DFT results

## AgBiSb$_2$Te$_4$ (space group Cmmm, orthorhombic)
DFT (r2SCAN) results
remark: doubtful
energy relative to the I4/mmm ordering: -15.90 meV/atom